r²SCAN run on Hf2TaTiO8 (C222, #21) finished: formation enthalpy = -3.52 eV atom⁻¹
r2SCAN+rVV10 run on Cu2Sn3 (P6_3/mmc, #194) (remark: doubtful: it includes the strain energy of another functional's geometry) finished: formation enthalpy = 0.03 eV atom⁻¹
r²SCAN run on AlIn4GaP4As2 (Cm, #8) finished: volume per atom = 24.7 Å³/atom
PET-OMat-S (machine-learned potential) run on ordered Hf0.75Ti0.25S2 (P2, #3), point defect Bi(Hf) (site 2 of 3), substituted fraction x = 1/6 finished: substitution energy E_sub = 4.21 eV
HSE run on Li2O (lithium oxide) (P4_2/mnm, #136), (001) facet, thickness t = 9.2 Å finished: conduction band minimum below the vacuum level = 1.37 eV
HSE run on Sc2GaSn3, (001) thin film, approximately 8 Å thick, indexed in the ordered unit cell, with Zn on the outermost Sn sites finished: calculated band gap E_g = 0.00 eV
r2SCAN+D3(BJ) run on BiSbTe3 (R3m, #160), freestanding sheet, layer number N = 1 (remark: doubtful) finished: conduction band minimum below the vacuum level = 4.29 eV
GGA-PBEsol run on CsLiTeBr6 (P312, #149) (remark: doubtful) finished: electron band mass = 1.66 m0
PET-OMat-S (machine-learned potential) run on Fe2P-type Pt2Ge (P-62m) finished: arithmetic mean of the Voigt and Reuss shear moduli = 23.89 GPa, aggregate Young's modulus Y (VRH) = 68.62 GPa, c11 = 208.6 GPa, c12 = 184.9 GPa, c13 = 164.8 GPa, c33 = 184.8 GPa
HSE run on Ir4InSe8 (F-43m, #216), (001) facet, thickness t = 15.9 Å finished: density of electronic states g(E) within roughly 0.2 eV on either side of the Fermi level = 0.386 states/eV per atom
HSE run on Ta3W2Mo, (100) thin film, approximately 8 Å thick, indexed in the ordered unit cell, with Nb on the outermost W sites finished: calculated band gap E_g = 0.00 eV
mBEEF run on Cd2HgSe2Te (Imm2, #44), (010) facet, thickness t = 11.1 Å (remark: doubtful: it includes the strain energy of another functional's geometry) finished: E_surf = 0.23 J/m2